Simulation summary

crystal; case; functional; remark; reaction threshold energy from thermochemistry at 0 K [eV]
the gas-phase dissociative electron attachment e⁻ + OsBr2 → OsBr⁻ + Br; -; B2GP-PLYP-D3(BJ)//ωB97X-D3(BJ); "not checked against measurements; includes a large, rough spin-orbit shift"; 1.74
gas-phase dissociative ionization e⁻ + InCl2(SMe) → InCl2⁺ + SMe + 2 e⁻; -; CCSD(T)//ωB97X-D3(BJ); not checked against measurements; 10.95
the gas-phase ion-pair formation e⁻ + AlMe2(Me-amd) → AlMe(Me-amd)⁺ + CH3⁻ + e⁻; Me-amd: N,N'-dimethylacetamidinato; r2SCAN-D4//ωB97X-D3(BJ); not checked against measurements; 8.54
dissociative ionization of gas-phase InClI₂ by electron impact to give InI₂⁺ + Cl + 2e⁻; -; CCSD(T)//ωB97X-D3(BJ); not checked against measurements; 10.98
gas-phase dissociative electron attachment e⁻ + InMe2(GeH3) → InMe2⁻ + GeH3; -; PBE0-D3(BJ)//ωB97X-D3(BJ); not checked against measurements; 1.42
ionizing electron–BF₂(OH) collision producing BF₂ + OH⁺ + 2e in the gas phase; -; B2GP-PLYP-D3(BJ)//ωB97X-D3(BJ); not checked against measurements; 19.30
dissociative ionization of gas-phase TiCl₃(OAc) by electron impact to give TiCl₂(OAc)⁺ + Cl + 2e⁻; -; B2GP-PLYP-D3(BJ)//ωB97X-D3(BJ); not checked against measurements; 11.19
gas-phase ion-pair formation e⁻ + BMe2(OMe) → BMe(OMe)⁺ + CH3⁻ + e⁻; -; r2SCAN-D4//ωB97X-D3(BJ); not checked against measurements; 10.02
the gas-phase dissociative electron attachment e⁻ + CF3CH2OCF2CHF2 → CHF2CFOCH2CF3⁻ (as loosely held pieces) + F; parent molecule: 1,1,2,2-tetrafluoroethyl 2,2,2-trifluoroethyl ether; PBE0-D3(BJ)//ωB97X-D3(BJ); not checked against measurements; 1.96
dissociative attachment process e + Ti(O)H₂ → O + TiH₂⁻ in the gas phase; -; r2SCAN-D4//ωB97X-D3(BJ); "not checked against measurements; a ground state's spin is unsure"; 6.52
gas-phase dissociative ionization e⁻ + Ti(NMe2)4 → Ti(NMe2)3 + NMe2⁺ + 2 e⁻; -; r2SCAN-D4//ωB97X-D3(BJ); "not checked against measurements; a ground state's spin is unsure; the ion is taken intact, though it has a lower isomer"; 11.94
gas-phase dissociative electron attachment e⁻ + ReMe4 → ReMe3 + CH3⁻; -; ωB97M-V//ωB97X-D3(BJ); not checked against measurements; 2.66
gas-phase dissociative ionization e⁻ + iPrOH → CH3CH(CH2)OH + H⁺ + 2 e⁻; parent molecule: isopropanol; ωB97M-V//ωB97X-D3(BJ); -; 17.78
the gas-phase dissociative ionization e⁻ + n-Si4H10 → SiH3SiHSiH2SiH3 + H⁺ + 2 e⁻; parent molecule: tetrasilane; r2SCAN-D4//ωB97X-D3(BJ); not checked against measurements; 17.06
gas-phase dissociative electron attachment e⁻ + dmae → (CH3)2NCH2CHO + H⁻; parent molecule: 2-dimethylaminoethoxyl radical; r2SCAN-D4//ωB97X-D3(BJ); not checked against measurements; 0.44
the gas-phase dissociative ionization e⁻ + SnCl(NMe2) → Sn(NMe2)⁺ + Cl + 2 e⁻; -; ωB97M-V//ωB97X-D3(BJ); not checked against measurements; 10.46
the gas-phase dissociative electron attachment e⁻ + ZrCl4(NHMe2) → ZrCl3(NHMe2)⁻ + Cl; -; r2SCAN-D4//ωB97X-D3(BJ); "not checked against measurements; a ground state's spin is unsure"; 4.05
gas-phase DEA reaction WSCl + e⁻ → WS + Cl⁻; -; CCSD(T)//ωB97X-D3(BJ); "not checked against measurements; a ground state's spin is unsure"; 1.05
the gas-phase dissociative ionization e⁻ + SiH2(NCO) → SiH2 + NCO⁺ + 2 e⁻; -; r2SCAN-D4//ωB97X-D3(BJ); not checked against measurements; 15.99
electron-induced heterolysis TaCl₂(NH₂) → TaCl₂⁺ + NH₂⁻ in the gas phase; -; ωB97M-V//ωB97X-D3(BJ); "not checked against measurements; a ground state's spin is unsure; spin-contaminated"; 11.61
polar dissociation of an isolated WF₃Cl₂ molecule to WF₂Cl₂⁺ and F⁻ by electron impact; -; r2SCAN-D4//ωB97X-D3(BJ); not checked against measurements; 9.75
the gas-phase dissociative electron attachment e⁻ + SiCl2(AsH3) → SiCl(AsH3) + Cl⁻; -; ωB97M-V//ωB97X-D3(BJ); not checked against measurements; 0.74
gas-phase dissociative ionization e⁻ + SiF3(hfac) → SiF2(hfac) + F⁺ + 2 e⁻; hfac: hexafluoroacetylacetonato; PBE0-D3(BJ)//ωB97X-D3(BJ); not checked against measurements; 21.64
gas-phase ion-pair formation e⁻ + SeH(SiMe3) → Se(SiMe3)⁺ + H⁻ + e⁻; -; r2SCAN-D4//ωB97X-D3(BJ); not checked against measurements; 10.94
dissociative attachment process e + NiI(NH₂) → I + Ni(NH₂)⁻ in the gas phase; -; CCSD(T)//ωB97X-D3(BJ); "not checked against measurements; a ground state's spin is unsure; an electronic state is unsure"; 2.25
gas-phase dissociative ionization e⁻ + GaMe(vinyl) → Ga(vinyl)⁺ + CH3 + 2 e⁻; -; PBE0-D3(BJ)//ωB97X-D3(BJ); not checked against measurements; 9.20
polar dissociation of an isolated MoF₅(OH) molecule to MoF₄(OH)⁺ and F⁻ by electron impact; -; r2SCAN-D4//ωB97X-D3(BJ); "not checked against measurements; a structure keeps a stray imaginary mode"; 9.82
gas-phase dissociative ionization e⁻ + VO(OMe) → VO⁺ + OCH3 + 2 e⁻; -; r2SCAN-D4//ωB97X-D3(BJ); not checked against measurements; 11.27
dissociative attachment process e + GaOCl → O + GaCl⁻ in the gas phase; -; PBE0-D3(BJ)//ωB97X-D3(BJ); not checked against measurements; 2.66
gas-phase dissociative electron attachment e⁻ + AlBr3(NCMe) → AlBr3⁻ + MeCN; NCMe: acetonitrile; r2SCAN-D4//ωB97X-D3(BJ); not checked against measurements; -0.42
the gas-phase dissociative ionization e⁻ + VO(OiPr) → V(OiPr)⁺ + O + 2 e⁻; -; PBE0-D3(BJ)//ωB97X-D3(BJ); not checked against measurements; 12.53
the gas-phase ion-pair formation e⁻ + MoF5(NHMe) → MoF4(NHMe)⁺ + F⁻ + e⁻; -; r2SCAN-D4//ωB97X-D3(BJ); not checked against measurements; 9.16